DFT results

| Formula | Space group | System | Functional | Surface energy γ [J/m²] |
|---|---|---|---|---|
| LaRbSiS4 | Pnma | (010) facet | r²SCAN | 0.30 |
| Sc2ZrN | Immm | (103) surface | r²SCAN | 1.43 |